First-principles data

1. ALD surface step CH3CH2OH* + F* → CH3CH2O* + HF* on Ru(0001) with 11.8 nm⁻² of preadsorbed F, in-plane cell area 1.02 nm²: RPBE//rev-vdW-DF2 activation barrier from the separately adsorbed reactants 1.31 eV
2. subsurface hydrogen occupying an interstitial position in Al-terminated theta-CuAl2(001), H: 1.4 at./nm², strongest-binding site ≤ 2.15 Å deep: rev-vdW-DF2 (remark: this method missed its lab check on pure metals) absorption energy (H taken from gaseous ½ H2, negative if exothermic) 0.41 eV, energy relative to H on the surface 0.46 eV
3. 2×1-reconstructed 3C-SiC(001) surface, otherwise covered by H, band of the bend of SiH bonded to two C and Si (the lower in wavenumber of 2 such; one mode per cell) at the reacting site after the step C2H2(g) → C2H2* (at the two atoms of one dimer (bare Si and bare Si)), in-plane cell area of 1.5 nm²: r²SCAN+rVV10 (remark: not checked against measurements; the product may have lower forms; less sure, as it couples to atoms that were held) infrared intensity (per cell, field normal to the surface) 0.3 km/mol
4. beta-Ga2O3 [C2/m], N on O's site next to Zn on Ga's site, charge +3, at a 4-fold site of Ga and a 3-fold site of O, C1 but nearly Cs symmetry, atom: the defect's N, with 2 O as neighbours: r²SCAN bond angle O-N-O 106 degrees